First-principles data

According to PBE0-D3(BJ)/SMD//B3LYP-D4, the aqueous cleavage of the Si-Si bond of SiHF-Si on an edge of a ten-atom cage cut from silicon and capped with H, as on a (100) face (a cluster model of silicon) by HF2⁻ (3 further explicit waters, etchant at 1 mol/L, associative path) (remark: this method missed its lab check) has a free energy of the pre-reaction complex with respect to the isolated reactants at 25 °C of 30.6 kJ/mol, a relative Gibbs energy of the intermediate adduct (25 °C, separated reactants taken as zero) of 21.0 kJ/mol, a Gibbs energy of the second transition state relative to the separated reactants (Si-F forms, Si-Si breaks and 2 H transfers, 25 °C) of 77.7 kJ/mol and a relative free energy of the product complex (PC) at 25 °C, with the sum of the isolated reactants set to zero of -56.8 kJ/mol.

According to r²SCAN-D4/SMD//B3LYP-D4, the Si–O bond-breaking step in the wet etching of SiO2 (modeled by the Si(OH)3-OSiH3 cluster) by aqueous HO2⁻ with retention of the etchant's O–O bond (3 additional explicit water molecules, 1 M etchant, associative mechanism) (remark: this method missed its lab check) has a free energy of the pre-reaction complex with respect to the isolated reactants at 25 °C of -23.8 kJ/mol, a Gibbs free energy of the first transition state (Si-O bond formation) relative to the separated reactants at 25 °C of 14.0 kJ/mol, a relative Gibbs energy of the intermediate adduct (25 °C, separated reactants taken as zero) of 0.9 kJ/mol, a ΔG(isolated reactants → transition state 2) for cleavage of the Si–O bond at 25 °C of 40.2 kJ/mol and a relative free energy of the product complex (PC) at 25 °C, with the sum of the isolated reactants set to zero of -7.6 kJ/mol.

According to r²SCAN-D4/SMD//B3LYP-D4, the aqueous oxidation of the Si-Ge bond of Si(GeH3)(OH)2-GeH3 (a cluster model of SiGe) by H2O2 with HF (3 further explicit waters, etchant at 1 mol/L, its parts already together, multistep oxidation) (remark: this method missed its lab check) has a free energy of the pre-reaction complex with respect to the isolated reactants at 25 °C of 5.4 kJ/mol, a Gibbs free energy of the first transition state (Si-O bond formation and 3 H transfers) relative to the separated reactants at 25 °C of 68.0 kJ/mol, a relative Gibbs energy of the intermediate adduct (25 °C, separated reactants taken as zero) of 47.5 kJ/mol, a ΔG(TS2) vs. separated reactants (Ge–O forming, Si–Ge and O–O breaking, H transfer, 25 °C) of 44.5 kJ/mol and a relative free energy of the product complex (PC) at 25 °C, with the sum of the isolated reactants set to zero of -460.1 kJ/mol.

According to r²SCAN-D4/SMD//B3LYP-D4, the aqueous cleavage of the Si-O bond of SiF3-OB(OH)2 (a cluster model of borosilicate glass) by OH⁻ (3 further explicit waters, etchant at 1 mol/L, associative path) (remark: this method missed its lab check) has a free energy of the pre-reaction complex with respect to the isolated reactants at 25 °C of -22.4 kJ/mol, a G_rel of the Si–O bond-forming, H-transfer transition state TS1 (25 °C, zero at separated reactants) of -6.6 kJ/mol, a Gibbs free energy of the first intermediate (adduct) relative to the separated reactants at 25 °C of -83.1 kJ/mol, a G_rel(TS2) at 25 °C (Si–O bond making, isolated reactants = 0) of -48.8 kJ/mol, a ΔG of the second intermediate vs. separated reactants (adduct, 25 °C) of -60.8 kJ/mol and a Gibbs free energy of the third transition state (Si–O cleavage with 3 H transfers) relative to the separated reactants at 25 °C of -33.5 kJ/mol.

According to DLPNO-CCSD(T)/CBS//B3LYP-D4 plus ωB97M-V/SMD solvation, the HF-facilitated reaction of water with SiCl2(OH)-Cl that breaks the Si–Cl bond in aqueous solution (3 additional explicit water molecules, 1 M etchant, associative mechanism) (remark: this method missed its lab check) has a free energy of the pre-reaction complex with respect to the isolated reactants at 25 °C of 32.9 kJ/mol, a G_rel of the Si–O bond-forming, H-transfer transition state TS1 (25 °C, zero at separated reactants) of 57.4 kJ/mol, a Gibbs free energy of the first intermediate (adduct) relative to the separated reactants at 25 °C of 36.5 kJ/mol, a ΔG(separated reactants → TS2) at 25 °C with 2 H transfers in TS2 of 47.2 kJ/mol, a ΔG of the second intermediate vs. separated reactants (adduct, 25 °C) of 25.0 kJ/mol and a ΔG(TS3, Si–Cl cleavage + H transfer) vs. separated reactants at 25 °C of 36.0 kJ/mol.

According to DLPNO-CCSD(T)/CBS//B3LYP-D4 plus ωB97M-V/SMD solvation, the aqueous-phase attack of the HF2⁻ ion that cleaves the Si–N bond of Si(NHSiH3)3-NH2 (a cluster representing silicon nitride) (3 additional explicit water molecules, 1 M etchant, associative mechanism) (remark: this method missed its lab check) has a free energy of the pre-reaction complex with respect to the isolated reactants at 25 °C of 23.8 kJ/mol, a Gibbs free energy of the first transition state (Si-F bond formation) relative to the separated reactants at 25 °C of 43.4 kJ/mol, a relative Gibbs energy of the intermediate adduct (25 °C, separated reactants taken as zero) of -32.2 kJ/mol, a ΔG(isolated reactants → transition state 2) for cleavage of the Si–N bond at 25 °C of -3.7 kJ/mol and a relative free energy of the product complex (PC) at 25 °C, with the sum of the isolated reactants set to zero of -52.3 kJ/mol.

According to LC-ωPBE-D3(BJ)/SMD//B3LYP-D4, the aqueous cleavage of the Si-O bond of Si(OH)2-O in the ring Si(OH)2O(SiH2O)4 (a cluster model of SiO2) by HF (3 further explicit waters, etchant at 1 mol/L, associative path) (remark: this method missed its lab check) has a free energy of the pre-reaction complex with respect to the isolated reactants at 25 °C of 12.0 kJ/mol, a G_rel of the Si–F bond-forming, H-transfer transition state TS1 (25 °C, zero at separated reactants) of 48.9 kJ/mol, a relative Gibbs energy of the intermediate adduct (25 °C, separated reactants taken as zero) of 37.8 kJ/mol, a ΔG_TS2 (Si-O breaking + H transfer, T = 25 °C, relative to the free reactants) of 40.5 kJ/mol and a relative free energy of the product complex (PC) at 25 °C, with the sum of the isolated reactants set to zero of 13.3 kJ/mol.

At the ωB97M-V/SMD//B3LYP-D4 level, the wet-etch step in which aqueous HF2⁻ breaks the Si-H bond of the silicon model cluster Si(SiH3)F2-H (3 additional explicit water molecules, 1 M etchant, associative mechanism) (remark: this method missed its lab check) shows a free energy of the pre-reaction complex with respect to the isolated reactants at 25 °C of 11.8 kJ/mol, a Gibbs free energy of the first transition state (Si-F bond formation) relative to the separated reactants at 25 °C of 12.3 kJ/mol, a Gibbs free energy of the first intermediate (adduct) relative to the separated reactants at 25 °C of -7.5 kJ/mol, a relative Gibbs energy of TS2 (Si-F formation and H transfer, 25 °C, separated reactants = 0) of 23.2 kJ/mol, a ΔG of the second intermediate vs. separated reactants (adduct, 25 °C) of 20.4 kJ/mol and a Gibbs energy of the third transition state relative to the separated reactants (Si-H breaks and H transfer, 25 °C) of 29.6 kJ/mol.

According to LC-ωPBE-D3(BJ)/SMD//B3LYP-D4, the cleavage of the Ge–O bond by HF in water for the Ge(OH)2F-OGe(OH)3 cluster model of GeO2 (3 additional explicit water molecules, 1 M etchant, associative mechanism) (remark: this method missed its lab check) has a free energy of the pre-reaction complex with respect to the isolated reactants at 25 °C of 13.5 kJ/mol, a G_rel of the Ge–F bond-forming, H-transfer transition state TS1 (25 °C, zero at separated reactants) of 21.1 kJ/mol, a Gibbs free energy of the first intermediate (adduct) relative to the separated reactants at 25 °C of 3.2 kJ/mol, a ΔG of the second intermediate vs. separated reactants (adduct, 25 °C) of 2.6 kJ/mol, a Gibbs energy of the third activated complex (Ge-O bond forming) minus the summed Gibbs energies of the individual reactants at 25 °C of 21.5 kJ/mol and a Gibbs free energy of the third intermediate (adduct) relative to the separated reactants at 25 °C of 4.5 kJ/mol.

At the ωB97M-V/C-PCM//B3LYP-D4 level, OH⁻-induced splitting of GeH(GeH3)(SiH3)-SiH3 (SiGe model cluster) at its Ge–Si bond under aqueous conditions (3 additional explicit water molecules, 1 M etchant, direct pathway without adduct formation) (remark: this method missed its lab check) shows a free energy of the pre-reaction complex with respect to the isolated reactants at 25 °C of 43.4 kJ/mol, a Gibbs free energy of the intermediate (bond cleaved, new group on the central atom) relative to the separated reactants at 25 °C of 112.6 kJ/mol, a Gibbs energy ΔG of transition state 2 (transfer of hydrogen) relative to the infinitely separated reactants at 25 °C of 123.1 kJ/mol and a relative free energy of the product complex (PC) at 25 °C, with the sum of the isolated reactants set to zero of 39.2 kJ/mol.

At the DLPNO-CCSD(T)/CBS//B3LYP-D4 plus ωB97M-V/SMD solvation level, the aqueous cleavage of the Si-Si bond of Si(SiH3)(CH3)(OH)-SiH3 (a cluster model of silicon with carbon) by water (extra explicit H2O: 3, medium: pure water, mechanism: direct with no adduct) (remark: this method missed its lab check) shows a free energy of the pre-reaction complex with respect to the isolated reactants at 25 °C of 14.9 kJ/mol, a ΔG(TS1) vs. separated reactants (Si-O forms, Si-Si breaks, H transfer, 25 °C) of 120.5 kJ/mol, a Gibbs free energy of the intermediate (bond cleaved, new group on the central atom) relative to the separated reactants at 25 °C of 94.6 kJ/mol and a relative free energy of the product complex (PC) at 25 °C, with the sum of the isolated reactants set to zero of -81.9 kJ/mol.

According to ωB97M-V/SMD//B3LYP-D4, the cleavage of the Si–O bond by HCl in water for the Si(OH)2F-OSiH3 cluster model of SiO2 (with 3 extra waters treated explicitly, 1 mol L⁻¹ preassembled etchant, direct pathway involving no adduct) (remark: this method missed its lab check) has a free energy of the pre-reaction complex with respect to the isolated reactants at 25 °C of 14.2 kJ/mol, a G_rel of the TS (Si–Cl formation + Si–O scission + 2 H transfers, 25 °C, zero at isolated reactants) of 84.8 kJ/mol and a relative free energy of the product complex (PC) at 25 °C, with the sum of the isolated reactants set to zero of 58.6 kJ/mol.

According to PBE0-D3(BJ)/SMD//B3LYP-D4, the cleavage of the Si–Si bond in the Si cluster model SiH(SiH3)2-SiH3 by HCl in water (with 3 extra waters treated explicitly, 1 mol L⁻¹ preassembled etchant, direct pathway involving no adduct) (remark: this method missed its lab check) has a free energy of the pre-reaction complex with respect to the isolated reactants at 25 °C of 30.6 kJ/mol, a Gibbs energy of the transition state relative to the separated reactants (Si-Cl forms, Si-Si breaks and H transfer, 25 °C) of 141.8 kJ/mol and a relative free energy of the product complex (PC) at 25 °C, with the sum of the isolated reactants set to zero of 7.7 kJ/mol.

According to ωB97M-V/C-PCM//B3LYP-D4, the aqueous oxidation of the Si-Ge bond of SiH3-GeH3 (a cluster model of SiGe) by HO2⁻ (3 further explicit waters, etchant at 1 mol/L, multistep oxidation) (remark: this method missed its lab check) has a free energy of the pre-reaction complex with respect to the isolated reactants at 25 °C of 25.5 kJ/mol, a Gibbs free energy of the first transition state (Si-O bond formation) relative to the separated reactants at 25 °C of 30.2 kJ/mol, a relative Gibbs energy of the intermediate adduct (25 °C, separated reactants taken as zero) of 2.1 kJ/mol, a Gibbs energy at 25 °C of the 2nd TS (forming bond Ge–O, breaking bonds Si–Ge and O–O) minus that of the separated reactants of 40.4 kJ/mol and a relative free energy of the product complex (PC) at 25 °C, with the sum of the isolated reactants set to zero of -422.9 kJ/mol.

According to r²SCAN-D4/SMD//B3LYP-D4, the aqueous cleavage of the Ti-O bond of Ti(OH)3-OSi(OH)3 (a cluster model of a silicate of Ti) by acid hydrolysis with H3O⁺ (3 more waters included explicitly, 1 mol dm⁻³ etchant, proceeds by hydrolysis) (remark: this method missed its lab check; includes the metal's uptake of water; the metal may hold too few waters; forms with a further bridge, which can be much lower, were left out) has a free energy of the pre-reaction complex with respect to the isolated reactants at 25 °C of -2.2 kJ/mol, an activation free energy ΔG‡ for breaking the Ti-O bond at 25 °C (referenced to infinitely separated reactants) of 29.5 kJ/mol and a relative free energy of the product complex (PC) at 25 °C, with the sum of the isolated reactants set to zero of 29.3 kJ/mol.

At the PBE0-D3(BJ)/SMD//B3LYP-D4 level, the aqueous cleavage of the Ge-Ge bond of GeH2(GeH3)-GeH3 (a cluster model of germanium) by NH2O⁻ (3 further explicit waters, etchant at 1 mol/L, direct path with no adduct) (remark: this method missed its lab check) shows a free energy of the pre-reaction complex with respect to the isolated reactants at 25 °C of 17.3 kJ/mol, a Gibbs free energy of the intermediate (bond cleaved, new group on the central atom) relative to the separated reactants at 25 °C of 81.3 kJ/mol, a Gibbs energy ΔG of transition state 2 (transfer of hydrogen) relative to the infinitely separated reactants at 25 °C of 122.0 kJ/mol and a relative free energy of the product complex (PC) at 25 °C, with the sum of the isolated reactants set to zero of 51.6 kJ/mol.

According to ωB97M-V/SMD//B3LYP-D4, the aqueous cleavage of the Ge-H bond of GeH(GeH3)2-H (a cluster model of germanium) by HF2⁻ with NH4⁺ (3 further explicit waters, etchant at 1 mol/L, its parts already together, direct path with no adduct) (remark: this method missed its lab check) has a free energy of the pre-reaction complex with respect to the isolated reactants at 25 °C of 23.5 kJ/mol, a Gibbs energy of the transition state relative to the separated reactants (2 Ge-F bonds form, Ge-H breaks and H transfer, 25 °C) of 131.5 kJ/mol and a relative free energy of the product complex (PC) at 25 °C, with the sum of the isolated reactants set to zero of 21.7 kJ/mol.

According to ωB97M-V/SMD//B3LYP-D4, rupture of the Si–O linkage of SiF3-OSiH3 (a molecular model of SiO2) on attack by HF together with H3PO4 in water (explicit solvation by 3 extra waters, 1 molar etchant in preassociated form, associative channel) (remark: this method missed its lab check) has a free energy of the pre-reaction complex with respect to the isolated reactants at 25 °C of 35.8 kJ/mol, a G_rel of the Si–F bond-forming, H-transfer transition state TS1 (25 °C, zero at separated reactants) of 37.3 kJ/mol, a Gibbs free energy of the first intermediate (adduct) relative to the separated reactants at 25 °C of 4.2 kJ/mol, a G_rel(TS2) at 25 °C (Si–O bond making, isolated reactants = 0) of 31.4 kJ/mol, a ΔG of the second intermediate vs. separated reactants (adduct, 25 °C) of 13.4 kJ/mol and a Gibbs free energy of the third intermediate (adduct) relative to the separated reactants at 25 °C of 1.1 kJ/mol.

According to PBE0-D3(BJ)/SMD//B3LYP-D4, the aqueous cleavage of the Si-O bond of Si(OH)F2-OSiH3 (a cluster model of SiO2) by NH3 (3 further explicit waters, etchant at 1 mol/L, associative path) (remark: this method missed its lab check) has a free energy of the pre-reaction complex with respect to the isolated reactants at 25 °C of -10.5 kJ/mol, a Gibbs free energy of the first transition state (Si-N bond formation) relative to the separated reactants at 25 °C of 34.6 kJ/mol, a Gibbs free energy of the first intermediate (adduct) relative to the separated reactants at 25 °C of 6.7 kJ/mol, a G_rel(TS2) at 25 °C (Si–O bond making, isolated reactants = 0) of 44.8 kJ/mol, a ΔG of the second intermediate vs. separated reactants (adduct, 25 °C) of 28.3 kJ/mol and a G(TS3, 3 H transfers) − ΣG(isolated reactants) at 25 °C of 55.9 kJ/mol.

At the ωB97M-V/SMD//B3LYP-D4 level, the aqueous cleavage of the Si-N bond of Si(OH)2-NH in the ring Si(OH)2NH(SiH2NH)2 (a cluster model of silicon nitride) by water (extra explicit H2O: 3, medium: pure water, mechanism: direct with no adduct) (remark: this method missed its lab check) shows a free energy of the pre-reaction complex with respect to the isolated reactants at 25 °C of 13.2 kJ/mol, a G_rel of the TS (Si–O formation + Si–N scission + 3 H transfers, 25 °C, zero at isolated reactants) of 93.6 kJ/mol and a relative free energy of the product complex (PC) at 25 °C, with the sum of the isolated reactants set to zero of -23.1 kJ/mol.

At the PBE0-D3(BJ)/SMD//B3LYP-D4 level, Si–H bond cleavage by water, assisted by aqueous NH3, in SiH(SiH3)2-H (a cluster model of Si) (3 additional explicit water molecules, 1 M etchant, associative mechanism) (remark: this method missed its lab check) shows a free energy of the pre-reaction complex with respect to the isolated reactants at 25 °C of 26.8 kJ/mol, a G_rel of the Si–O bond-forming, H-transfer transition state TS1 (25 °C, zero at separated reactants) of 74.9 kJ/mol, a relative Gibbs energy of the intermediate adduct (25 °C, separated reactants taken as zero) of 69.7 kJ/mol, a ΔG_TS2 (Si-H breaking + H transfer, T = 25 °C, relative to the free reactants) of 83.7 kJ/mol and a relative free energy of the product complex (PC) at 25 °C, with the sum of the isolated reactants set to zero of -23.2 kJ/mol.

At the ωB97M-V/C-PCM//B3LYP-D4 level, the Sn–O bond-breaking reaction of HCl with the Sn(CH3)(OH)2-OSn(OH)2CH3 cluster (Sn-oxo photoresist model) in water (microsolvated by 3 additional H2O, c(preassociated etchant) = 1 mol/L, entering ligand first adds to the metal center) (remark: this method missed its lab check; includes the metal's uptake of water; the metal may hold too few waters; forms with a further bridge, which can be much lower, were left out) shows a free energy of the pre-reaction complex with respect to the isolated reactants at 25 °C of -44.0 kJ/mol, a G_rel of the Sn–Cl bond-forming, H-transfer transition state TS1 (25 °C, zero at separated reactants) of -8.8 kJ/mol, a Gibbs energy with respect to the infinitely separated reactants of the intermediate with the bond intact and a new group other than water coordinated to the metal at 25 °C of -80.8 kJ/mol and a relative free energy of the product complex (PC) at 25 °C, with the sum of the isolated reactants set to zero of -65.1 kJ/mol.

At the DLPNO-CCSD(T)/CBS//B3LYP-D4 plus ωB97M-V/SMD solvation level, Si(CH3)(OH)2–OSiH3 + H3O⁺(aq) (Si–O acid hydrolysis, low-k OSG cluster model) (3 additional explicit water molecules, 1 M etchant, associative mechanism) (remark: this method missed its lab check; probably too high, as the hydronium must stay beside the bond) shows a free energy of the pre-reaction complex with respect to the isolated reactants at 25 °C of 33.5 kJ/mol, a Gibbs free energy of the first transition state (Si-O bond formation and 2 H transfers) relative to the separated reactants at 25 °C of 92.5 kJ/mol, a relative Gibbs energy of the intermediate adduct (25 °C, separated reactants taken as zero) of 90.9 kJ/mol, a ΔG_TS2 (Si-O breaking + H transfer, T = 25 °C, relative to the free reactants) of 94.6 kJ/mol and a relative free energy of the product complex (PC) at 25 °C, with the sum of the isolated reactants set to zero of 47.7 kJ/mol.

At the PBE0-D3(BJ)/SMD//B3LYP-D4 level, the Ga-P hydrolysis step in acidic wet etching of GaP (modeled by the Ga(OH)2(H2O)-PH2 cluster) with aqueous H3O⁺ (2 more waters included explicitly, 1 mol dm⁻³ etchant, proceeds by hydrolysis) (remark: this method missed its lab check; includes the metal's uptake of water; the metal may hold too few waters) shows a free energy of the pre-reaction complex with respect to the isolated reactants at 25 °C of -34.0 kJ/mol, a Gibbs energy of the first transition state relative to the separated reactants (3 H transfers, 25 °C) of 24.7 kJ/mol and a relative free energy of the product complex (PC) at 25 °C, with the sum of the isolated reactants set to zero of -16.6 kJ/mol.

At the LC-ωPBE-D3(BJ)/SMD//B3LYP-D4 level, the aqueous cleavage of the Ti-O bond of TiF3-OTi(OH)3 (a cluster model of TiO2) by HF (3 further explicit waters, etchant at 1 mol/L, a path on which the metal first binds the new group) (remark: this method missed its lab check; includes the metal's uptake of water; the metal may hold too few waters; forms with a further bridge, which can be much lower, were left out) shows a free energy of the pre-reaction complex with respect to the isolated reactants at 25 °C of -12.2 kJ/mol, a Gibbs free energy of the first transition state (Ti-F bond formation and 2 H transfers) relative to the separated reactants at 25 °C of 14.4 kJ/mol, a Gibbs energy with respect to the infinitely separated reactants of the intermediate with the bond intact and a new group other than water coordinated to the metal at 25 °C of -44.9 kJ/mol and a relative free energy of the product complex (PC) at 25 °C, with the sum of the isolated reactants set to zero of -33.9 kJ/mol.

At the LC-ωPBE-D3(BJ)/SMD//B3LYP-D4 level, the aqueous cleavage of the B-O bond of B(OH)2-OPO(OH)2 (a cluster model of borophosphosilicate glass) by OH⁻ (3 additional explicit water molecules, 1 M etchant, associative mechanism) (remark: this method missed its lab check) shows a free energy of the pre-reaction complex with respect to the isolated reactants at 25 °C of -81.9 kJ/mol, a Gibbs free energy of the first transition state (B-O bond formation) relative to the separated reactants at 25 °C of -54.6 kJ/mol, a Gibbs free energy of the first intermediate (adduct) relative to the separated reactants at 25 °C of -70.7 kJ/mol, a ΔG of the second intermediate vs. separated reactants (adduct, 25 °C) of -76.5 kJ/mol, a Gibbs energy ΔG of the B–O bond-breaking transition state TS3 at 25 °C referenced to infinitely separated reactants of -56.4 kJ/mol and a relative free energy of the product complex (PC) at 25 °C, with the sum of the isolated reactants set to zero of -95.6 kJ/mol.

According to r²SCAN-D4/SMD//B3LYP-D4, Ga-P bond oxidation in an aqueous medium with H2O2 as the oxidizing agent (GaP represented by a GaCl2(H2O)-PH2 cluster) (3 additional explicit water molecules, 1 M etchant, stepwise oxidation) (remark: this method missed its lab check; includes the metal's uptake of water; the metal may hold too few waters) has a free energy of the pre-reaction complex with respect to the isolated reactants at 25 °C of 0.3 kJ/mol, a Gibbs energy of the first transition state relative to the separated reactants (P-O forms, O-O breaks and H transfer, 25 °C) of 45.2 kJ/mol, a Gibbs energy of the first intermediate relative to the separated reactants (with the bond whole and no new group other than water on the metal after the oxidant has split, 25 °C) of -341.2 kJ/mol, a Gibbs energy of the second intermediate relative to the separated reactants (with the bond whole and no new group other than water on the metal after the oxidant has split, 25 °C) of -327.5 kJ/mol, a Gibbs energy of the third activated complex (Ga-O bond forming) minus the summed Gibbs energies of the individual reactants at 25 °C of -311.1 kJ/mol and a Gibbs energy of the third intermediate relative to the separated reactants (with the bond whole and a new group other than water on the metal after the oxidant has split, 25 °C) of -317.8 kJ/mol.

According to PBE0-D3(BJ)/SMD//B3LYP-D4, the aqueous cleavage of the Ge-H bond of GeH(GeH3)2-H (a cluster model of germanium) by F⁻ with NH4⁺ (with 3 extra waters treated explicitly, 1 mol L⁻¹ preassembled etchant, direct pathway involving no adduct) (remark: this method missed its lab check) has a free energy of the pre-reaction complex with respect to the isolated reactants at 25 °C of 24.1 kJ/mol, a Gibbs free energy of activation for Ge–F bond formation, Ge–H bond cleavage and H transfer at 25 °C relative to the separated reactants of 141.6 kJ/mol and a relative free energy of the product complex (PC) at 25 °C, with the sum of the isolated reactants set to zero of 56.3 kJ/mol.

At the ωB97M-V/SMD//B3LYP-D4 level, OH⁻-induced Si–Si bond breaking in water at a SiHF-Si edge position of the H-passivated Si10 cage mimicking Si(100) (3 additional explicit water molecules, 1 M etchant, associative mechanism) (remark: this method missed its lab check) shows a free energy of the pre-reaction complex with respect to the isolated reactants at 25 °C of 37.5 kJ/mol, a Gibbs free energy of the first intermediate (adduct) relative to the separated reactants at 25 °C of -28.4 kJ/mol, a Gibbs free energy of the second intermediate (bond cleaved, new group on the central atom) relative to the separated reactants at 25 °C of -27.9 kJ/mol, a Gibbs free energy change at 25 °C from the isolated reactants to the third transition state (transfer of hydrogen) of -12.8 kJ/mol and a relative free energy of the product complex (PC) at 25 °C, with the sum of the isolated reactants set to zero of -100.6 kJ/mol.

At the ωB97M-V/SMD//B3LYP-D4 level, Si–O bond cleavage in the silicon cluster model SiH2(SiH3)-OH by H3PO4 in aqueous solution (3 additional explicit water molecules, 1 M etchant, associative mechanism) (remark: this method missed its lab check) shows a free energy of the pre-reaction complex with respect to the isolated reactants at 25 °C of 19.1 kJ/mol, a G_rel of the Si–O bond-forming, H-transfer transition state TS1 (25 °C, zero at separated reactants) of 52.8 kJ/mol and a relative free energy of the product complex (PC) at 25 °C, with the sum of the isolated reactants set to zero of 10.1 kJ/mol.

According to r²SCAN-D4/SMD//B3LYP-D4, the aqueous SiH2(OH)-Ge(GeH3)3 + F⁻ reaction (Si–Ge cleavage, SiGe cluster model) (3 additional explicit water molecules, 1 M etchant, associative mechanism) (remark: this method missed its lab check) has a free energy of the pre-reaction complex with respect to the isolated reactants at 25 °C of 18.4 kJ/mol, a Gibbs free energy of the first transition state (Si-F bond formation) relative to the separated reactants at 25 °C of 45.1 kJ/mol, a Gibbs free energy of the first intermediate (adduct) relative to the separated reactants at 25 °C of 20.3 kJ/mol, a ΔG(isolated reactants → transition state 2) for cleavage of the Si–Ge bond at 25 °C of 19.6 kJ/mol, a Gibbs free energy of the second intermediate (bond cleaved, new group on the central atom) relative to the separated reactants at 25 °C of 2.6 kJ/mol and a Gibbs free energy change at 25 °C from the isolated reactants to the third transition state (transfer of hydrogen) of 7.6 kJ/mol.

According to ωB97M-V/C-PCM//B3LYP-D4, the aqueous cleavage of the Si-O bond of Si(CH(CH3)2)(OH)2-OSiH3 (a cluster model of a low-k film or a silane's monolayer) by HF2⁻ (3 additional explicit water molecules, 1 M etchant, associative mechanism) (remark: this method missed its lab check) has a free energy of the pre-reaction complex with respect to the isolated reactants at 25 °C of 12.2 kJ/mol, a Gibbs free energy of the first transition state (Si-F bond formation) relative to the separated reactants at 25 °C of 63.9 kJ/mol, a relative Gibbs energy of the intermediate adduct (25 °C, separated reactants taken as zero) of 53.1 kJ/mol, a ΔG_TS2 (Si-O breaking + H transfer, T = 25 °C, relative to the free reactants) of 58.5 kJ/mol and a relative free energy of the product complex (PC) at 25 °C, with the sum of the isolated reactants set to zero of 19.0 kJ/mol.